Simulation summary

- zinc tin indium oxide glass (Zn₀.₅₅Sn₀.₃In₀.₁₅O₁.₃₇₅): r2SCAN+rVV10 (remark: a learned potential made the glass) density (d) 6.145 g/cc, elastic modulus 103.980 GPa, mean coordination of the cations 4.918, average bond distance 2.048 Å, formation energy relative to the pure elements -1.665 eV per atom
- ScO glass (atomic ratio Sc:O = 40:60), Clᵢ: HSE (remark: this method missed its lab check; a learned potential made the glass; only 3 of 6 sites gave a value) trap level σ over sites (vertical transition +1 → 0, energies from Ev) 0.33 eV
- amorphous Co75Hf19Ga6: r²SCAN (remark: a learned potential made the glass) harmonic cV at 100 K 0.184 J/(g K), harmonic cV at 150 K 0.236 J/(g K), harmonic cV at 200 K 0.262 J/(g K), harmonic cV at 250 K 0.275 J/(g K), harmonic cV at 300 K 0.283 J/(g K), harmonic cV at 400 K 0.291 J/(g K)
- TiSiTaNbOx glass (Ti:Si:Ta:Nb = 30:26:25:19): r2SCAN with HSE06's shift (remark: a learned potential made the glass) theoretical Tauc-plot optical bandgap 4.361 eV, refractive index (633 nm) 1.982
- HfNbSiOx glass (Hf:Nb:Si = 68:17:15): r2SCAN+rVV10 (remark: a learned potential made the glass) 300 K min. thermal conductivity (Cahill-Pohl) 0.89 W/m·K, Cahill–Pohl κ_min(T → ∞) 0.98 W/m·K, vL 4.71 km s⁻¹, shear wave velocity 2.46 km s⁻¹
- amorphous Si63Ba37 oxynitride with 51% N: r2SCAN+rVV10 (remark: a learned potential made the glass) density (d) 4.086 g/cc, elastic modulus 77.668 GPa, mean coordination of the cations 5.185, average bond distance 2.297 Å, formation energy relative to the pure elements -2.132 eV per atom
- indium aluminum oxide glass (Al/(In+Al) = 0.39): r2SCAN+rVV10 (remark: a learned potential made the glass) 300 K min. thermal conductivity (Cahill-Pohl) 1.0 W/m·K, Cahill–Pohl κ_min(T → ∞) 1.1 W/m·K, vL 5.42 km s⁻¹, shear wave velocity 2.82 km s⁻¹
- As–Se–S glass (10 at.% As, 76 at.% Se and 14 at.% S): r2SCAN+rVV10 (remark: a learned potential made the glass; its conductivities tend to be high) 300 K min. thermal conductivity (Cahill-Pohl) 0.24 W/m·K, Cahill–Pohl κ_min(T → ∞) 0.24 W/m·K, vL 2.04 km s⁻¹, shear wave velocity 1.09 km s⁻¹